DFT results

## Ta$_2$Nb$_3$O$_{12}$ (#60)
r²SCAN results
field gradient Vzz (Ta): 3.86 ×10²¹ V/m²
field gradient's asymmetry (Ta): 0.32
quadrupole coupling size (Ta): 296 MHz
highest NQR line (Ta): 62.8 MHz